When monoclinic PNO2F6 (No. 12) ((001)-plane biaxial strain: -2%) is calculated with r²SCAN+D3(BJ), the volume is 11.1 Å³/atom. We ran HSE on tetragonal Cd4Sb2Te (No. 139) and found that its density of states within about 0.2 eV of the Fermi level is 0.430 states/eV per atom. We ran MS0 on USb2O6 (P-3m1) and found that its calculated smallest direct gap is 1.286 eV. When orthorhombic Zr2Te (No. 63) (+3% (010) biaxial strain, out-of-plane dimension fixed) is calculated with GGA-PBEsol, the density of states within about 0.2 eV of the Fermi level is 0.782 states/eV per atom, the energy relative to the unstrained cell is 27.92 meV/atom and the mean in-plane stress, positive in tension is 6.439 GPa. When tetragonal ScAu2AsSe4 (No. 82) is calculated with HSE, the density is 6.348 g/cm³, the mean distance to the nearest neighbour is 2.591 Å, the lattice constant a is 6.000 Å, the lattice constant c is 12.06 Å and the mean distance from the Sc site to its 4 nearest neighbours is 2.591 Å. We ran r²SCAN on trigonal Cu7Pt2 (No. 162) and found that its elastic constant C33 is 294.4 GPa, its elastic constant C44 is 53.94 GPa, its Poisson's ratio (Hill average) is 0.353, its longitudinal speed of sound in a polycrystal is 4.647 km/s, its transverse speed of sound in a polycrystal is 2.214 km/s and its elastic Debye temperature is 319.2 K. We ran GGA-PBEsol on orthorhombic Al6Co5 (No. 71) (-0.8% uniaxial strain parallel to [100]) and found that its density of states within about 0.4 eV of the Fermi level is 0.462 states/eV per atom, its energy relative to the unstrained cell is 0.740 meV/atom and its uniaxial stress, positive in tension is -2.403 GPa. When tetragonal AuRuMn2Sb2 (No. 115) (+2% uniaxial strain parallel to [110]) is calculated with GGA-PBEsol, the volume is 19.4 Å³/atom.